[LAK on r2SCAN geometries] a-InGaZnO4 obtained at a quenching rate of 270 K ps⁻¹, Ga atom (neighbours O at 1.81, 1.85 and 1.99 Å; H at 1.55 Å; nearest metal Zn at 2.70 Å; 1.55 Å from the defect) at interstitial H (charge -1; as H on metal; nearest metals Ga at 1.6 Å, Zn at 3.0 Å, In at 3.0 Å, Zn at 3.1 Å and Ga at 3.2 Å) (remark: such values missed their lab check; a learned potential made the glass; usually not the lowest form at this charge; includes a lasting rearrangement of the glass): nuclear quadrupole coupling constant C_Q of ⁷¹Ga = 33.7 MHz, electric-field-gradient (EFG) asymmetry η = 0.66